compound, case, theory, remark, isotropic static electronic polarizability [Å^3]
gaseous AlF3(OMe2), name: (dimethyl ether)trifluoroaluminium, ωB97M-V without VV10//ωB97X-D3(BJ), not checked against measurements, 7.68
gaseous GeF4, name: germanium tetrafluoride, ωB97M-V without VV10//ωB97X-D3(BJ), not checked against measurements, 4.10
gaseous SnH2(tBu), name: (tert-butyl)dihydridotin, ωB97M-V without VV10//ωB97X-D3(BJ), not checked against measurements, 14.8
gaseous AlH(AsH3), name: (arsine)hydridoaluminium, ωB97M-V without VV10//ωB97X-D3(BJ), not checked against measurements, 12.9
gaseous Ga(NCO), name: (isocyanato)gallium, ωB97M-V without VV10//ωB97X-D3(BJ), not checked against measurements, 8.12
gaseous OCH2CF3, "name: 2,2,2-trifluoroethoxyl radical", ωB97M-V without VV10//ωB97X-D3(BJ), not checked against measurements, 5.00
gaseous WCp2, name: bis(cyclopentadienyl)tungsten, ωB97M-V without VV10//ωB97X-D3(BJ), not checked against measurements, 20.8
gaseous AlI2, name: aluminium diiodide, ωB97M-V without VV10//ωB97X-D3(BJ), not checked against measurements, 15.8
gaseous TeMe(vinyl), name: methyl(vinyl)tellurium, ωB97M-V without VV10//ωB97X-D3(BJ), not checked against measurements, 12.1
gaseous TiCl(OMe)3, name: chlorotrimethoxotitanium, ωB97M-V without VV10//ωB97X-D3(BJ), not checked against measurements, 15.8
gaseous BMe2(iPr), name: isopropyldimethylborane, ωB97M-V without VV10//ωB97X-D3(BJ), not checked against measurements, 11.6
gaseous SnH2(OMe), name: dihydrido(methoxo)tin, ωB97M-V without VV10//ωB97X-D3(BJ), not checked against measurements, 9.31
gaseous GeMe2Br2, name: dibromodimethylgermane, ωB97M-V without VV10//ωB97X-D3(BJ), not checked against measurements, 14.8
gaseous TaF4(NH2), name: amidotetrafluorotantalum, ωB97M-V without VV10//ωB97X-D3(BJ), not checked against measurements, 7.34
gaseous BEtCl, name: chloro(ethyl)boron, ωB97M-V without VV10//ωB97X-D3(BJ), not checked against measurements, 8.52
gaseous Ni(CO)2(SMe2), name: dicarbonyl(dimethyl sulfide)nickel, ωB97M-V without VV10//ωB97X-D3(BJ), not checked against measurements, 16.1
gaseous CuF(vtms), name: fluoro(vinyltrimethylsilane)copper, ωB97M-V without VV10//ωB97X-D3(BJ), not checked against measurements, 16.0
gaseous SeO2Br2, name: dibromodioxoselenium, ωB97M-V without VV10//ωB97X-D3(BJ), not checked against measurements, 12.3
gaseous SiMe3(O2CH), name: (formato)trimethylsilane, ωB97M-V without VV10//ωB97X-D3(BJ), not checked against measurements, 12.0
gaseous SiMe3(NHSiMe3), name: hexamethyldisilazane (HMDS), ωB97M-V without VV10//ωB97X-D3(BJ), not checked against measurements, 19.7
gaseous TaClBr, name: bromochlorotantalum, ωB97M-V without VV10//ωB97X-D3(BJ), not checked against measurements; a ground state's spin is unsure, 12.2
gaseous AuMe(PF3), name: methyl(trifluorophosphine)gold, ωB97M-V without VV10//ωB97X-D3(BJ), not checked against measurements, 10.6
gaseous Ir(NO), name: nitrosyliridium, ωB97M-V without VV10//ωB97X-D3(BJ), not checked against measurements, 8.62
gaseous ZrF2Cl2, name: dichlorodifluorozirconium, ωB97M-V without VV10//ωB97X-D3(BJ), not checked against measurements, 9.70
gaseous i-C3F7, name: heptafluoroisopropyl radical, ωB97M-V without VV10//ωB97X-D3(BJ), not checked against measurements, 6.56
gaseous WCl5(OMe2), name: pentachloro(dimethyl ether)tungsten, ωB97M-V without VV10//ωB97X-D3(BJ), not checked against measurements, 22.6
gaseous SiF2(NH3), name: amminedifluorosilicon, ωB97M-V without VV10//ωB97X-D3(BJ), not checked against measurements, 6.85
gaseous ZnH(SiMe3), name: hydrido(trimethylsilyl)zinc, ωB97M-V without VV10//ωB97X-D3(BJ), not checked against measurements, 14.4
gaseous AlMe2(tBu), name: (tert-butyl)dimethylaluminium, ωB97M-V without VV10//ωB97X-D3(BJ), not checked against measurements, 15.4
gaseous SiH, name: silylidyne radical, ωB97M-V without VV10//ωB97X-D3(BJ), not checked against measurements, 6.24
gaseous NbI5, name: niobium pentaiodide, ωB97M-V without VV10//ωB97X-D3(BJ), not checked against measurements, 35.2
gaseous SiI3, name: triiodosilyl radical, ωB97M-V without VV10//ωB97X-D3(BJ), not checked against measurements, 20.6